{"formula": "cobalt zinc germanide (Co₂ZnGe)", "sg": "P4/mmm", "xc": "optB86b-vdW", "theoretical band gap [eV]": 0.00}